Simulation summary

When grain-boundary Sn in fcc Rh, S11 (113)[1-10] symmetric tilt boundary (one solute per 0.84 nm² of boundary area) is calculated with DFT (PBEsol) (remark: only its sign in r2SCAN was checked against measurements), the ΔW_sep per solute atom (Rice-Wang), solute at the most stable site of either fracture surface, negative for embrittlement is -1.43 eV.
We ran RPBE on Sc at the bcc Mo Σ9 (114)[1-10] symmetric tilt GB (one solute per 0.84 nm² of boundary area) (remark: only its sign in r2SCAN was checked against measurements) and found that its ΔW_sep per solute atom (Rice-Wang), solute at the most stable site of either fracture surface, negative for embrittlement is -0.10 eV.
When interstitial N at the Σ5 (310)[001] symmetric tilt grain boundary in θ-CuAl2 (one solute atom per 0.91 nm²) is calculated with DFT (PBEsol) (remark: not checked against measurements), the ΔW_sep per solute atom (Rice-Wang), solute at the most stable site of either fracture surface, negative for embrittlement is -0.34 eV.
When O at the coincidence-site interface joining Mo(110) to TiN(001) (Γ = 1/0.84 atoms/nm², 12:10 interface supercell, twisted by 26.2°, TiN lattice strained -1.9% and -4.1%) is calculated with DFT (r2SCAN) (remark: this method missed its lab check; an idealized interface, with no sites tried inside the TiN; the fracture surfaces are metastable), the Rice-Wang change in cleavage work per impurity atom (negative when embrittling), impurity left on the TiN side of the cleaved interface is -0.50 eV and the change in work of separation per unit area, solute on the TiN fracture surface is -0.10 J/m^2.
When interstitial C at the Σ5 (310)[001] symmetric tilt grain boundary in CsCl-type RhAl (one solute atom per 0.84 nm²) is calculated with DFT (PBEsol) (remark: not checked against measurements), the Rice-Wang ΔW_sep per solute, no solute migration to a better surface site after cleavage (< 0 embrittling) is 0.36 eV.
We ran DFT (r2SCAN) on an interstitial C atom at the Σ5 (310)[001] symmetric tilt boundary of fluorite-structured NiSi2 (one solute per 0.92 nm² of boundary area) (remark: not checked against measurements; the fracture surfaces are metastable; the cut leaves faces that lie above the crystal's plain ones) and found that its ΔW_sep per solute atom (Rice-Wang), solute at the most stable site of either fracture surface, negative for embrittlement is -0.24 eV, its segregation-induced change in ideal work of fracture per unit area, solute at its most stable site on either fracture surface is -0.04 J/m^2 and its solute segregation energy to the free surface of NiSi2, interstitial bulk reference, most favourable site on either fracture surface (negative favours segregation) is -2.59 eV.
We ran DFT (r2SCAN) on Ni-site W at the (110) twin boundary in NiSi (MnP structure type) (one solute per 0.68 nm² of boundary area) (remark: not checked against measurements; the fracture surfaces are metastable) and found that its ΔW_sep per solute atom (Rice-Wang), solute at the most stable site of either fracture surface, negative for embrittlement is 0.02 eV, its segregation-induced change in ideal work of fracture per unit area, solute at its most stable site on either fracture surface is 0.00 J/m^2 and its E_seg^FS (substitutional in bulk NiSi → lowest-energy site on either fracture surface, negative = bound) is -0.39 eV.
We ran DFT (r2SCAN) on grain-boundary Mn in fcc Ir, S11 (113)[1-10] symmetric tilt boundary (one solute per 0.86 nm² of boundary area) (remark: only its sign was checked against measurements) and found that its Rice-Wang ΔW_sep per solute, no solute migration to a better surface site after cleavage (< 0 embrittling) is -0.31 eV and its ΔW_sep per unit area, no solute redistribution after cleavage is -0.06 J/m^2.
We ran RPBE on fcc Cu symmetric tilt Σ5 (210)/[001] GB with W solute (one solute per 0.86 nm² of boundary area) (remark: only its sign in r2SCAN was checked against measurements) and found that its ΔW_sep per solute atom (Rice-Wang), solute at the most stable site of either fracture surface, negative for embrittlement is -0.24 eV.
We ran DFT (PBEsol) on Ru substituting for Al at the Σ5 (310)[001] symmetric tilt grain boundary in CsCl-type NiAl (one solute atom per 0.78 nm²) (remark: not checked against measurements) and found that its Rice-Wang ΔW_sep per solute, no solute migration to a better surface site after cleavage (< 0 embrittling) is 0.63 eV.
We ran DFT (r2SCAN) on B at the coincidence interface of Cu(111) with N-terminated TiN(111) (one solute atom per 0.66 nm², matched at 4:3 surface cells, rotated by 30°, TiN strained by -2.4% and -2.4%) (remark: this method missed its lab check; an idealized interface, with no sites tried inside the TiN) and found that its Rice-Wang strengthening energy per solute atom (positive = strengthening, negative = embrittling), solute remaining on the Cu surface is 1.14 eV and its change in ideal work of separation per area, solute remaining on the Cu surface is 0.27 J/m^2.
When interstitial oxygen at the coincidence boundary between B20-type CoSi(001) and the Ti-terminated TiN(111) surface (Γ = 1/1.15 atoms/nm², 6:15 interface supercell, twisted by 0°, TiN lattice strained 1.5% and -2.4%) is calculated with DFT (PBEsol) (remark: the same calculation in r2SCAN missed its lab check; an idealized interface, with no sites tried inside the TiN; the interface was relaxed in a higher electronic state; the conductor would break within itself first), the Rice-Wang change in cleavage work per impurity atom (negative when embrittling), impurity left on the CoSi side of the cleaved interface is -0.04 eV.